| Compound | Symmetry | Case | Theory | Remark | E$_{ads}$ per N atom (vs. ½ N$_{2}$, negative = exothermic, ZPE excluded) [eV] |
|---|---|---|---|---|---|
| tantalum nitride | P$\bar{6}$m2 | free-standing 1.3 nm thick (0001) film, 9 atomic layers, Ta-terminated on both sides, ordered N adlayer of 6.7 atoms/nm² on the top surface | PBEsol on rescaled r2SCAN geometries | not checked against measurements | -2.52 |